{"formula": "diffusion of the pair of substitutional Mn and a vacancy on Ni sites along the (110) twin boundary in MnP-type NiSi", "xc": "DFT (PBEsol)", "remark": "not checked against measurements", "ΔE_seg (reference: same defect in bulk NiSi, negative = segregation favored) [eV]": -0.44}
{"formula": "dissociation of adsorbed Co(CO)₃(NO) into adsorbed Co(CO)₂(NO) and CO on Si-terminated CoSi₂(111) with 8.1 preadsorbed Cl atoms per nm²", "case": "1.12 nm² cell", "xc": "rev-vdW-DF2", "remark": "the surface itself rearranges", "length of the breaking Co-C bond in the transition state [Å]": 3.03, "modulus of the imaginary harmonic frequency of the transition structure on a rigid slab [cm^-1]": 78, "net charge on the adsorbate at the saddle point (Bader partitioning) [e]": 0.14, "ZPE correction to Ea,fwd [eV]": -0.09}
{"formula": "copper dialuminide (CuAl₂)", "sg": "I4/mcm", "case": "freestanding 1.1 nm (100) film, 11 atomic layers, both faces Al-terminated and cut 1.09 Å above the next Al layer, with 3.5 Cl atoms/nm² adsorbed in an ordered layer on the top face, 300 K, current along [001], by projection on atomic spheres", "xc": "r2SCAN meta-GGA", "remark": "partly reconstructed from the ideal cut", "ballistic conductance projected onto layer 6 from the top (Cu), normalised to the total [%]": 15.6, "ballistic conductance projected onto layer 7 from the top (Al), normalised to the total [%]": 6.1, "ballistic conductance projected onto layer 8 from the top (Al), normalised to the total [%]": 6.2, "ballistic conductance projected onto layer 9 from the top (Cu), normalised to the total [%]": 16.9, "ballistic conductance projected onto layer 10 from the top (Al), normalised to the total [%]": 7.5, "ballistic conductance projected onto layer 11 from the top (Al), normalised to the total [%]": 7.0}
{"formula": "RuO4 adsorbed on fluorinated rutile TiO2(110), with 5.2 terminal F and 5.2 bridging F per nm²", "case": "coverage 0.87 per nm², intact", "xc": "r²SCAN+rVV10", "remark": "the surface is metastable, as it has a lower form", "d_min(Ru_ads···F_surf), nonbonded [Å]": 3.00, "largest Ru-O bond length change upon adsorption [Å]": 0.003}